Task: estimate the VASP (PBEsol) result for WS2 with C doping at a level of 10^17 cm⁻³ (growth conditions: 900 °C, anion share 1).
Answer: log10 p (cm^-3) 10.49 and μ − μ_sat 1.07 eV

Task: estimate the r2SCAN+rVV10 result for tetragonal Sc2O2Se (space group I4/mmm, #139).
Answer: E_f -3.2 eV per atom